formula	symmetry	functional	calculated widest gap near the Fermi level [eV]	calculated gap between filled and empty levels [eV]
Ga3Al3P5As	P2, no. 3	HSE06	2.171	2.171